DFT results

| formula | system | functional | remark | result |
|---|---|---|---|---|
| AlHCl2/Mo(110) | - | detailed balance with unit sticking on rev-vdW-DF2 | this method missed its lab check on binding energies; some starts fell apart, so it may be short-lived | desorption rate constant at 200 °C, log10(k/s⁻¹) -10.3; desorption rate constant at 300 °C, log10(k/s⁻¹) -5.7; desorption rate constant at 400 °C, log10(k/s⁻¹) -2.4 |
| sliding vdW homobilayer of InSe (0° twist, initial stacking AbbA BccB, final stacking AbbA CaaC) | in-plane lattice strained +2% along both axes, site letters run upward, cations lowercase and anions uppercase | optB86b-vdW | not checked against measurements; sensitive to the choice of valence shells | interlayer cohesive energy 18.88 meV/Å²; sliding activation barrier Ea 23.12 meV per unit cell; lateral sliding barrier divided by the in-plane cell area 1.586 meV/Å²; theoretical shear strength for interlayer slip 340 MPa |
| second transition state in the aqueous cleavage of the Ge-N bond of Ge(OH)3-NH2 (a cluster model of the oxidised surface of a nitride of Ge) by F⁻ | 3 further explicit waters, etchant at 1 mol/L, associative path; at this point: H transfer | B3LYP-D4/C-PCM | - | germanium–nitrogen separation along the bond to the leaving group 1.949 Å; abs(ν_imag) 966 cm⁻¹ |
| Si-substituted rutile TiO2 (1 Si_Ti per 8-f.u. cell) | film orientation (110), coherent with RuO2 substrate, space group P1, ideal rutile basis with a ≤ b | r²SCAN+rVV10 | not checked against measurements; for one orientation of the dopants; the cell is polar, so this may be a frozen ferroelectric's response; undoped rutile TiO2 comes out much too soft; includes local shifts around the defects | formal-charge ionic polarization 12.6 μC cm⁻² |
| single adatom of Mo on Ru(0001) with one quarter of its top-layer sites taken by Cu | - | transition-state theory on r²SCAN+rVV10 | not checked against measurements; the program warned about an electronic state; the slab's magnetism may be an artefact; the added element's arrangement is assumed | hopping rate per path in the easiest direction at 25 °C 1e-10 s⁻¹; hopping rate per path in the easiest direction at 100 °C 3.4e-06 s⁻¹; hopping rate per path in the easiest direction at 250 °C 0.48 s⁻¹; hopping rate per path in the easiest direction at 400 °C 350 s⁻¹ |
| the (101)[010] symmetric tilt grain boundary in rutile SnO2 | - | HSE06 hybrid DFT | from thin grains and few k-points, so it can be tenths of an eV off | calculated bandgap 2.95 eV; highest filled level measured from the bulk valence band maximum -0.07 eV; lowest unoccupied level minus the bulk CBM -0.04 eV |
| gaseous Mo(PH3) | name: (phosphine)molybdenum | ωB97X-D3(BJ) | a species has a lower, rearranged form | Hirshfeld charge of the molybdenum atom -0.12 e; Hirshfeld partial charge on the phosphine ligand 0.12 e; net Hirshfeld spin population at the Mo site 5.70; net spin on coordinated PH₃ by Hirshfeld partitioning 0.30 |
| N + Ge system (two neutral atoms in free space) | most stable electronic state found, E = 0 for the dissociated atoms | scalar-relativistic MP2 | not checked against measurements | E_int at R = 0.9 Å 54.09 eV; E_int at R = 1 Å 30.88 eV; E_int at R = 1.1 Å 16.20 eV; E_int at R = 1.2 Å 7.164 eV; E_int at R = 1.3 Å 1.795 eV; E_int at R = 1.4 Å -1.196 eV |
| isolated K atom dissolved in a-SiO2 (OH:Si = 1:6) | total charge +1, sample mean over the set of cells | HSE06 on r²SCAN geometries | not checked against measurements; the glass is a bond-switching model | migration energy barrier to a distance of 10 Å, referenced to the lowest site 0.89 eV |
| restructured amorphous SiO2 bearing OH groups, of which 2.8 per nm² have been replaced with chlorine | reaction OH(surface) + 1/2 Cl2(g) → Cl(surface) + 1/2 O2(g) + 1/2 H2(g), cell area 1.45 nm² | RPBE//r²SCAN+rVV10 | not checked against measurements; a rebuilt layer, which a real surface needn't reach; one patch of a glass that a learned potential made | mean ΔE_rxn from zero up to this coverage 1.62 eV |
| Pt(111), with a quarter layer of O in fcc hollows (2×2) | etch step HF(g) → F (on 1 Pt) + H (on 1 O) (HF splitting its H-F bond, starting over Pt and O), cell area 1.07 nm² | transition-state theory on r²SCAN+rVV10 | not checked against measurements; its electronic state is in doubt | log10 of the rate per vacant site in s⁻¹ for barrier crossing from the gas phase, 1 Torr and 25 °C 2.4; log10 of the rate per vacant site in s⁻¹ for barrier crossing from the gas phase, 1 Torr and 250 °C 2.6; log10 of the rate per vacant site in s⁻¹ for barrier crossing from the gas phase, 1 Torr and 600 °C 2.7; log10(k/s⁻¹) from the adsorbed state at 25 °C 6.6; log10(k/s⁻¹) from the adsorbed state at 250 °C 8.8; log10(k/s⁻¹) from the adsorbed state at 600 °C 9.9 |
| gaseous SiH3NSiH2 | - | ωB97M-V//ωB97X-D3(BJ) | not checked against measurements | adiabatic ionisation energy 8.82 eV |
| In0.5Ga0.5As(110) with an overlayer of Al2O3 | Al atom (bonded to 4 O at 1.75 to 1.79 Å; 5.6 Å into the amorphous Al2O3 from the interface) in a stack | r²SCAN ΔSCF on HSE06 geometries | atoms' shifts narrowly missed their lab check; one small model of the interface; the alloy is an ordered stand-in; the frozen core made Al's shifts 12% off in test molecules | ΔEB(Al 2p) referenced to the average line position inside the a-Al2O3 layer 0.18 eV |
| free-standing rutile (P42/mnm) TiO2(101) slab with 6 cation layers | double-sided adsorption, 5 HF per side per (2×1) cell of 50 Å² | r²SCAN on r²SCAN+rVV10 geometries | not checked against measurements | surface energy per unit area (mean of both faces, relative to the crystal and free HF at 0 K) -1.2 J m-2; ΔE per adsorbed HF with respect to the clean film (negative when adsorption is favored) -1.515 eV |
| 2L WSe2 (R-type, AbA BcB → AbA CaC sliding) | compressive normal stress of 1 GPa across the layers, letters run bottom to top, capital letters denote anions | optB86b-vdW | not checked against measurements; sensitive to the choice of valence shells | sliding activation barrier Ea 22.42 meV per unit cell; lateral sliding barrier divided by the in-plane cell area 2.382 meV/Å²; theoretical shear strength for interlayer slip 631 MPa |
| Si at the coincidence interface of Ru(0001) with N-terminated TiN(111) | one solute atom per 1.01 nm², matched at 16:13 surface cells, rotated by 13.9°, TiN strained by 0.3% and 0.3% | DFT (PBEsol) | the same calculation in r2SCAN missed its lab check; an idealized interface, with no sites tried inside the TiN | solute-induced change in the work of separation per solute atom in the Rice-Wang model, solute on the TiN side after fracture (negative = embrittling) -1.00 eV |